Computed values

Calculations on the (110) surface of MgY2Au (P4/mmm) (12.9 Å film) with DFT-LDA yield a density of states within about 0.2 eV of the Fermi level of 1.038 states/eV per atom.

Calculations on a (001) slab of Mg-V-Ru compound MgV5Ru6 (about 13 Å thick ({110} on the underlying cubic axes), with Fe for the outermost Ru) with AM05 (remark: doubtful) yield a density of states within about 0.2 eV of the Fermi level of 0.839 states/eV per atom, a spin polarisation near the Fermi level of -19.72 % and a largest spin moment on one atom of 1.605 μB.

With optPBE-vdW, we obtain for a (10-10) slab of rhodium germanide RhGe4 (P3121, #152) (14.3 Å film) a density of states within about 0.2 eV of the Fermi level of 0.332 states/eV per atom.

With DFT-LDA, we obtain for a (100) slab of V-Mo compound VMo4 (C2/m, #12) (18.9 Å film) a density of states within about 0.2 eV of the Fermi level of 0.707 states/eV per atom.

With DFT (r2SCAN), we obtain for Hf3RuPd2 (P4/mmm) a density of states within about 0.2 eV of the Fermi level of 0.626 states/eV per atom.

With r2SCAN+SOC, we obtain for the Sr-Pt-Zn compound Sr2PtZn (P21/m, #11) a density of states within about 0.2 eV of the Fermi level of 0.519 states/eV per atom.

Calculations on a (101) slab of Ti-Ir-Pt compound Ti3Ir2Pt (about 11 Å thick ({301} on the underlying tetragonal axes)) with DFT (r2SCAN) yield a density of states within about 0.2 eV of the Fermi level of 0.789 states/eV per atom.

With DFT (PBEsol), we obtain for a (001) slab of La-Pt-Ga compound LaPtGa2 (about 9 Å thick (on the ordered crystal's own axes), with Sn for the outermost Ga) a density of states within about 0.2 eV of the Fermi level of 0.770 states/eV per atom.